Computed values

## ScPdZn (Cmcm)
r²SCAN results
r2SCAN electron-phonon resistivity at 300 K in the lowest-resistivity direction, including any SOC correction: 11.93 uOhm cm

## LiBa$_3$Ti$_5$Ta$_3$O$_{21}$ (Cmc2$_1$)
r²SCAN results
crystallographic density D$_x$: 6.13 g/cm³
energy relative to the most stable decomposition products: -2 meV atom⁻¹
cohesive energy (E$_{coh}$): 6.78 eV atom⁻¹

## NiO₆TeTi (P4₂nm), temperature: 300
r2SCAN+U results
remark: without scattering by spins
lattice thermal conductivity along the most conductive direction at 300 K (BTE, r2SCAN+U): 15.71 W m⁻¹ K⁻¹
κ$_l$,avg (300 K, isotopically pure, BTE, r²SCAN+U): 15.94 W m⁻¹ K⁻¹
lattice thermal conductivity along the a axis at 300 K from the Boltzmann transport equation with r2SCAN+U: 15.71 W m⁻¹ K⁻¹
b-axis κ$_L$ at 300 K from the phonon BTE with r2SCAN+U: 15.71 W m⁻¹ K⁻¹
κ$_L$ along c at 300 K (r2SCAN+U, phonon BTE): 15.54 W m⁻¹ K⁻¹

## zincblende BAs, (210) surface plane
r2SCAN+rVV10 results
remark: may be polar
specific surface energy: 2.05 J m⁻²

## TiTaSe (P4/nmm), gap: HSE06, wavelength: 365, period: 100, width: 30, height: 150
PBEsol, with independent particles results
real part of the film's complex refractive index at 365 nm: 2.85
optical constant k of the film at 365 nm: 2.52

## Ca$_2$Ge$_2$As$_3$P (C2), (20$\bar{1}$) surface plane
r²SCAN results
remark: perhaps lowered by a distortion
specific surface energy: 0.64 J m⁻²

## La$_2$ZnSb$_4$ (P$\bar{4}$m2)
anisotropic Eliashberg theory in r2SCAN results
anisotropic Migdal–Eliashberg critical temperature T$_c$ calculated with r²SCAN: 1.2 K

## SrZnSnSe$_4$ (Ama2)
Boltzmann equation in r2SCAN results
ratio of coherence conductivity κ$_c$ to total lattice thermal conductivity κ$_L$ at 300 K (BTE with the r2SCAN functional): 8.15 %
ratio of κ$_L$ in the most conductive direction to that in the least conductive at 300 K (Boltzmann transport, r²SCAN): 1.57
r2SCAN BTE phonon thermal conductivity κ$_{ph}$ in the direction of poorest heat conduction at 300 K: 1.14 W m⁻¹ K⁻¹
mean relative spectral width of the phonon modes at 300 K from Boltzmann transport theory at the r²SCAN level: 2.29 %
average κ$_L$ (r2SCAN, 300 K): 1.44 W m⁻¹ K⁻¹

## Cd$_3$Zr$_2$O$_7$ (Cmc2$_1$)
an optimally tuned hybrid (PBE-based, with a spin-orbit correction) results
calculated band gap indirectness (E$_{dir}$ − E$_g$) from the optimally tuned hybrid: 0.00 eV

## K$_2$CuTaSe$_4$ (Fddd), (001) surface plane
r2SCAN+rVV10 results
specific surface energy: 0.19 J m⁻²

## Ti3SnO8 (Cmmm), (100) surface
r²SCAN results
specific surface energy: 0.70 J m⁻²

## Sr$_3$CaO$_4$ (Cmmm), carriers: electrons
a model fitted to full electron-phonon transport (PBEsol, on bands fitted to HSE06's) results
highest direction-averaged electron power factor (PF), modelled by a fit to full matrix elements: 5.1 μW/(cm K²)

## KAsO3 (P-1)
DD-RSH-CAM with spin-orbit coupling results
calculated E$_g$: 8.56 eV

## NaNbO(P$_2$O$_7$) (P2$_1$/c)
G0W0 with spin-orbit coupling results
calculated E$_g$: 6.53 eV

## Sc$_3$Ga$_5$O$_{12}$ (Ia$\bar{3}$d), (100) surface plane
r²SCAN results
remark: may be polar
specific surface energy: 1.98 J m⁻²

## Sr$_4$Nb$_3$O$_{10}$ (I4/mmm), double counting: following, kelvin: 600
r2SCAN+DMFT at 600 K, paramagnetic results
gap in the paramagnetic DMFT spectral function: 0.0 eV
DMFT mass enhancement: 1.25
coefficient of the T-linear electronic heat capacity per formula unit in DMFT: 13.9 mJ/(mol K²)
largest long-lived local moment of the paramagnet along a single axis from dynamical mean-field theory: 0.24 μB
largest unscreened (instantaneous) local moment along one axis within DMFT: 1.48 μB